Crystal & Symmetry & Functional & Remark & Enthalpy of formation [eV/atom] \\
\hline
CdZrIrNi & F-43m & DFT (PBEsol) & - & -0.36 \\
Ti$_3$SnC & No. 221 & r2SCAN meta-GGA & - & -0.68 \\
TaCr & Pm-3m & r2SCAN meta-GGA & - & 0.11 \\
CSi$_9$ & No. 44 & DFT (PBEsol) & - & 0.10 \\
ScPdP & No. 189 & optB86b-vdW & doubtful: it includes the strain energy of another functional's geometry & -1.26 \\
LiGaSe$_2$ & No. 115 & RPA@r2SCAN & - & -1.05 \\
SrZrSi$_2$O$_7$ & No. 5 & r2SCAN+D3(BJ) & - & -3.36 \\
NbW$_3$RuC$_5$ & No. 156 & HSE06 hybrid DFT & doubtful: it includes the strain energy of another functional's geometry & -0.05 \\
YScGa$_2$ & No. 38 & SevenNet-0 (machine-learned potential) & - & -0.64 \\
Ga$_2$BNSb$_2$ & No. 44 & DFT (PBEsol) & - & 0.09 \\
Fe$_9$Sn$_2$Si & No. 71 & DFT (PBEsol) & - & -0.08 \\
Ta2CuPdAl2 & C2/m & r2SCAN meta-GGA & - & -0.41 \\